Calculated properties

crystal & space group & case & method & remark & computed band-gap energy [eV] & measured \\
\hline
zircon-type VNdO$_4$ & - & - & PBE0 & 4f levels left out & 5.38 & optical gap 3.72 eV (zircon, single crystal, 298 K, direct, from Urbach-edge fit, optical absorption) \\
NbBr$_5$ & P$\bar{1}$ & r2SCAN+rVV10 optimized structure & PBEsol+DMFT at 600 K, paramagnetic & - & 1.70 & NbBr5 (phase not stated): band gap 2.0 eV \\
NbI$_5$ & P$\bar{1}$ & r2SCAN+rVV10 optimized structure & PBEsol with ACBN0's U's & - & 0.82 & NbI5 (phase not stated): band gap 1.0 eV \\
chalcopyrite CuAlS2 & I-42d & - & r2SCANh & - & 3.01 & band gap 3.5 eV (chalcopyrite) \\